Compound & Symmetry & Case & Method & Result \\
\hline
RuPt$_2$Au & P4/mmm, tetragonal & - & HSE06 & N(E) within ~0.2 eV of E$_F$ 0.730 states/eV per atom; Fermi velocity averaged over the Fermi surface 4.802 10⁵ m/s \\
PtNiSi$_2$ & Pmn2$_1$, orthorhombic & - & HSE06 & N(E) within ~0.2 eV of E$_F$ 0.201 states/eV per atom \\
Ti3Co2Ir3 & P-62m & -3.6% uniaxial strain along [0001] & HISS & N(E) within ~0.2 eV of E$_F$ 0.694 states/eV per atom; strain energy 20.32 meV per atom; uniaxial tensile stress (negative in compression) -13.95 GPa \\
SrGa$_4$ & I4/mmm, tetragonal & - & r2SCAN+rVV10 & N(E) within ~0.2 eV of E$_F$ 0.183 states/eV per atom \\
RuCu2Ag & F-43m & - & LDA (VWN) & N(E) within ~0.2 eV of E$_F$ 1.285 states/eV per atom; Fermi velocity averaged over the Fermi surface 1.409 10⁵ m/s; spin polarization ratio near the Fermi energy -68.01 %; maximum site-projected spin moment 0.955 μB \\
Hf5AlC2 & P-6m2 & - & SCAN & N(E) within ~0.2 eV of E$_F$ 0.364 states/eV per atom \\
ZnBiCl & Cmcm, orthorhombic & - & rVV10 & N(E) within ~0.2 eV of E$_F$ 0.039 states/eV per atom \\
AgYScAl & F$\bar{4}$3m, cubic & - & LDA & N(E) within ~0.2 eV of E$_F$ 0.968 states/eV per atom; Fermi velocity averaged over the Fermi surface 2.453 10⁵ m/s; shear modulus (VRH average) 29.04 GPa; VRH-averaged elastic modulus E 78.14 GPa; elastic constant C$_{11}$ 103.4 GPa; elastic constant C$_{12}$ 74.67 GPa \\